compound; system; method; remark; activation barrier [eV]; ΔE‡_rev [eV]
otherwise clean Si(001)-(2×1) surface; "reaction SiH2Cl* → SiH2* + Cl* (decomposition of an adsorbed fragment; the group's Cl moves to a surface Si atom that is three or more bonds from its site, and its Si atom bonds to a surface Si atom that is two bonds from its site) at the two atoms of one dimer (Si-SiH2Cl and Si-Cl), 2.36 nm² slab cell"; RPBE//r2SCAN+rVV10; "r2SCAN+rVV10 missed its lab check on barriers; a state with two lone dangling bonds may have a lower, spin-polarized form"; 0.84; 1.12